* monoclinic TaNb3As6P2 (space group Cm, No. 8): GGA-PBE avg. distance from Nb to its 9 NNs 2.717 Å, avg. distance from Ta to its 9 NNs 2.740 Å